Computed values

Crystal & Symmetry & System & Functional & Remark & Result \\
\hline
Rb1 S4 Tl1 Y2 & #187 & - & HSE & - & volume 26.8 Å³/atom \\
Ni1 Rh1 Ta3 V3 & #146 & - & PET-OMat-S (machine-learned potential) & - & formation energy -0.18 eV/atom \\
Ge3N4 & P31c & V substituting for Ge (site 2 of 2), 1 in 12 & B3PW91 & - & calculated gap between filled and empty levels 2.456 eV; net spin moment of the cell 1 μB; largest spin moment on one atom 0.953 μB \\
BaAl2S4 & I422 & (100) surface, 7.7 Å film & r²SCAN & - & surface energy 0.26 J/m2 \\
Ge1 Sb3 Zr5 & #193 & Bi on the Sb site (BiSb), 1 in 12 & r2SCAN+D3(BJ)-ATM & - & density of states within about 0.4 eV of the Fermi level 0.448 states/eV per atom \\
ordered Ga0.8Al0.2P0.6Sb0.4 & #8 & (010) slab, 6.1 Å film & r²SCAN & - & ionization energy 5.31 eV \\
ZrNbCGe & P-3m1 & - & HSE03 & - & density of states within about 0.4 eV of the Fermi level 0.334 states/eV per atom \\
AcFBrI & R3m & sheet, 1 layer & r2SCAN+D3(BJ) & - & mean distance to the nearest neighbour 2.928 Å; height between the outermost atoms 4.262 Å; lattice constant a 4.402 Å \\
Cd3ZnS3Te & Cm & Mn substituting for Zn, 1 in 4 & r2SCAN+rVV10 & - & net spin moment of the cell 5 μB; largest spin moment on one atom 4.373 μB \\
ordered GaAs0.25Sb0.75 & #8 & neutral missing Ga atom (VGa) (site 3 of 6), 32-atom cell, from the pure elements & HSE & doubtful: it includes the strain energy of another functional's geometry & formation energy 2.87 eV \\
Al3 Pd1 Sc3 Si2 & #189 & (10-10) slab, 22.8 Å film & r2SCAN+D3(BJ) & - & surface energy 1.72 J/m2 \\
Ni2 Rh1 Sc4 & #166 & - & HSE & - & density of states within about 0.4 eV of the Fermi level 0.435 states/eV per atom \\
MgCdSeTe & Cc & - & PET-MAD-S 1.6 (machine-learned potential) & - & bulk modulus 42 GPa \\
Co1 Ir1 Ni2 Sc4 & #166 & (11-20) slab, 11.1 Å film & GAM & - & calculated band gap 0.00 eV \\
NbCo5 & Cmmm & (100) surface, 3.6 Å film & GGA-PBEsol & - & calculated band gap 0.00 eV \\
Nb5 V1 & #12 & (110) slab, 9.2 Å film & PET-OMAD-S (machine-learned potential) & - & surface energy 2.41 J/m2 \\
Co2 Fe1 & #12 & (110) slab, 13.6 Å film & r²SCAN & - & net magnetic moment 2.23 μB/atom \\
Co8 Ge4 Li3 Zn1 & #139 & - & HSEsol & - & calculated band gap 0.00 eV \\
Al5 Ni1 & #123 & (110) slab, 9.9 Å film & r²SCAN & - & work function 4.39 eV \\
AgCd2GaTe4 & I-42m & Sn substituting for Ga, 1 in 4 & HSE & - & calculated widest gap near the Fermi level 0.768 eV; calculated gap between filled and empty levels 0.000 eV \\
Ag3 Co5 Ti2 & #156 & - & PET-OMat-S (machine-learned potential) & - & shear modulus (Hill average) 36.91 GPa; Young's modulus (Hill average) 101.0 GPa; elastic constant C11 176.7 GPa; elastic constant C12 115.2 GPa; elastic constant C13 89.50 GPa; elastic constant C33 207.4 GPa \\
K1 Na1 Rb1 Sb1 & #164 & As on the Sb site (AsSb), 1 in 8 & PET-OMAD-S (machine-learned potential) & - & substitution energy 0.36 eV \\
B2 Mo2 V1 & #127 & (101) slab, 9.6 Å film & r2SCAN+SOC & - & density of states within about 0.2 eV of the Fermi level 0.508 states/eV per atom \\
Al1 Ni2 V1 & #123 & (110) slab, 5.6 Å film & HSE & doubtful: the cells may be in different spin or electronic states, so their differences needn't come from the stated change & density of states within about 0.2 eV of the Fermi level 0.628 states/eV per atom \\